Compound, Case, Method, Remark, Result
(2×1)-reconstructed Si(100) carrying one H on every dimer atom, "etch step I(g) → I (on its neighbour Si and a further Si), with the surface's Si-Si parted (the first reaction of I• near the Si-Si back bond of (*Si)2(*SiH)SiI), 1.18 nm² cell", HSE06-D3(BJ)//r2SCAN+rVV10, this method missed its lab check on barriers; a barrierless path may exist; a lower path may exist; another bond may react more easily; semilocal DFT tends to lower or remove radicals' barriers; the saddle may be that of another motion; without the halogen atom's spin-orbit coupling, E_TS − E_separated reactants -0.33 eV
"alpha-cristobalite SiO2 (101) surface, single silanol coverage 4.9 /nm²", "reaction O-Y(MeCp)2* + O3 → O-Y(MeCp)(MeCpO3)* (oxidant's insertion; following O-H* + Y(MeCp)3 → O-Y(MeCp)2* + MeCpH; the grafted Y is bonded to one O and one OH of the surface), 1.63 nm² cell", r2SCAN+rVV10, not checked against measurements; one determinant describes ozone poorly, E_TS − E(separated reactants) -0.61 eV; reverse barrier 0.65 eV
GeS2 with an amorphous structure, "reaction S-S + HCl → S-Cl + H-S of one molecule with one S-S bond, mean over 2 typical bonds", r2SCAN+rVV10, "barely checked against measurements; a learned potential made the glass; probably about 0.2 eV too low, to judge by coupled cluster on molecules; many such bonds gave no path; the molecule may have easier ways to react", transition state energy E_TS (referenced to the free gas and pristine glass) 1.49 eV; transition-state energy above the molecule's lowest state beside the bond 1.72 eV
phosphosilicate glass with one P to eight Si (modelled as Si32P4O74), "reaction P=O + H2 → P(H)-OH of one molecule with one P=O bond, lowest found in a search over such bonds", r2SCAN on r2SCAN+rVV10 geometries, "barely checked against measurements; the glass is a bond-switching model; probably about 0.2 eV too low, to judge by coupled cluster on molecules", transition state energy E_TS (referenced to the free gas and pristine glass) 1.72 eV
carbon-doped oxide (SiCOH) with one CH3 for every three Si (amorphous Si30C10O55H30 model), "reaction Si-CH3 + HBr → Si-Br + CH4 of one molecule with one Si-CH3 bond, at one 1.83 Å bond picked as typical, with the attacked Si bonded to 3 O and 1 C, and the leaving C to 3 H and 1 Si at angles of 110°, 111° and 111° to the bond", rev-vdW-DF2 on r2SCAN+rVV10 geometries, "barely checked against measurements; the glass is a bond-switching model; probably about 0.2 eV too low, to judge by coupled cluster on molecules", transition state energy E_TS (referenced to the free gas and pristine glass) 1.80 eV; transition-state energy above the molecule's lowest state beside the bond 1.89 eV
amorphous SiC:H with a hydrogen content of 42 at.% (simulation cell Si40C44H60), "reaction Si-C + CH3OH → Si-OCH3 + H-C of one molecule with one Si-C bond, at one 1.89 Å bond picked for a low product, with the attacked Si bonded to 4 C, and the leaving C to 1 H and 3 Si at angles of 84°, 113° and 116° to the bond", r2SCAN on r2SCAN+rVV10 geometries, "barely checked against measurements; the glass is a bond-switching model; probably about 0.2 eV too low, to judge by coupled cluster on molecules", transition state energy E_TS (referenced to the free gas and pristine glass) 2.13 eV; transition-state energy above the molecule's lowest state beside the bond 1.74 eV